DFT results

Calculations on Fe(i) in luzonite AlGa3As4 (an ordered alloy) with r2SCAN meta-GGA yield a closest iron–arsenic distance, charge state +2 of 2.48 Å, a closest iron–gallium distance, charge state +1 of 2.55 Å and a closest iron–gallium distance, charge state 0 of 2.49 Å.